Computed values

CSi₉ in No. 119, Mg(Si) defect (site 1 of 5), 1 of 45 replaced by PET-OMAD-S (machine-learned potential) → substitution energy 0.27 eV
rocksalt common salt in No. 225, Br(Cl) defect, 1 of 16 replaced by PBE → substitution energy 0.43 eV
α-trisilicon tetranitride, O(N) defect (site 2 of 4), 1 of 16 replaced by SevenNet-l3i5 (machine-learned potential) → substitution energy -0.66 eV
Ga₂InN₃ in No. 156, Hg(In) defect, 1 of 4 replaced by RPBE+D3 (remark: doubtful: it includes the strain energy of another functional's geometry) → substitution energy 3.11 eV
Ge₂S₅Sc₂ in No. 164, Br(S) defect (next to 3 Ge and 3 Sc), 1 of 20 replaced by rev-vdW-DF2 → substitution energy 1.15 eV
Ba2ZrTiO6 in Fm-3m, La substituting for Ba, 1 in 8 by PET-OMat-S (machine-learned potential) → substitution energy -1.04 eV
InAlAsSb in R3m, Ge substituting for Al, 1 in 7 by r2SCAN+D3(BJ) (remark: doubtful: it includes the strain energy of another functional's geometry) → substitution energy 1.53 eV
AlGaIn₄N₆ in No. 156, S(N) defect (site 4 of 6), 1 of 18 replaced by MACE-MPA-0+D3(BJ) (machine-learned potential) → substitution energy 0.60 eV